Calculated properties

- α-cristobalite SiO2(101) with a surface NH2 density of 4.9 nm⁻², band of the antisymmetric C-H stretch of CH3 bonded to N (the lower in wavenumber of 2 such; 3 modes per cell) at the reacting site after the step N-H* + Hf(NEtMe)4 → N-Hf(NEtMe)3* + HNEtMe, computational cell 1.6 nm² in area: r2SCAN+rVV10 (remark: not checked against measurements; one of several forms of this termination; the product may have lower forms) per-cell infrared absorption intensity for light polarized normal to the surface 17 km/mol
- Si(100)-(2×1), with one NH2 and one H on each dimer, and every NH2 on the same side of the row, band of the antisymmetric deformation of CH3 bonded to Si (6 modes per cell) at the reacting site after the step N-H* + SiMe3(NMe2) → N-SiMe3* + HNMe2, 1.2 nm² cell: rev-vdW-DF2 (remark: not checked against measurements; the product may have lower forms) per-cell infrared absorption intensity for light polarized normal to the surface 8.4 km/mol